r2SCAN on HSE06 geometries run on 4H-SiC (P63mc, #186), S incorporated on the C sublattice adjacent to the O interstitial, 4H polytype, charge +1, spin 1/2, on the quasi-cubic site of C, about C1 symmetry, nucleus: Si with 1 O at 1.78 Å and 4 C at 1.90 to 1.95 Å, 1.9 Å from the atom with the most spin (remark: this charge is never the stable one; the isotropic part lacks core polarization) finished: isotropic ²⁹Si hyperfine coupling a = 17.0 MHz, axial ²⁹Si hyperfine coupling b (A∥ = a + 2b) = -0.66 MHz
DD-PBE0 on HSE06 geometries run on Si, Zn at a substitutional site adjacent to the Co interstitial, charge 0, spin 1/2, about Cs symmetry, nucleus: Si with 3 Si at 2.33 to 2.35 Å, 1 Co at 2.59 Å and 1 Zn at 2.60 Å, 2.59 Å from the atom with the most spin (remark: the ground state is unsure; may be spin-contaminated; the isotropic part lacks core polarization) finished: isotropic ²⁹Si hyperfine coupling a = 25.5 MHz, axial ²⁹Si hyperfine coupling b (A∥ = a + 2b) = 20.2 MHz